Calculated properties

1. tetragonal RuCuAl₃ (I4mm): BLYP computed band gap 0.00 eV